DFT results

TiO2(101) [I41/amd]/Si(111) [Fd-3m] stack, lattice match 2 by r2SCAN+rVV10 -> smallest cross-interface atomic separation 1.69 angstrom
TaSi2(10-10) [P6422]/SiO2(01-11) [P3221] stack, lattice match 2 by r2SCAN+rVV10 -> smallest cross-interface atomic separation 1.90 angstrom, interface dipole Δ -0.559 eV
P63/mmc AuSn(0001) on P-3m1 BaMg2P2(0001), fit 2 by r2SCAN+rVV10 -> smallest cross-interface atomic separation 2.39 angstrom, interface dipole Δ 1.66 eV
CoSn(10-10) [P6/mmm]/AgGaSe2(110) [I-42d] stack, lattice match 2 by r2SCAN+rVV10 -> smallest cross-interface atomic separation 2.30 angstrom, interface dipole Δ -0.600 eV